Computed values

Task: estimate the WC result for AlSc2Ag3O6 (C2/m, no. 12) (remark: doubtful: it includes the strain energy of another functional's geometry).
Answer: energy of mixing from AgAlO2 and AgScO2 in the R-3m structure 24.00 meV/atom

Q: What does HISS give for Al2ScAg3O6 (C2/m, no. 12) (remark: doubtful: it includes the strain energy of another functional's geometry)?
A: The energy of mixing from AgAlO2 and AgScO2 in the R-3m structure is 28.62 meV/atom.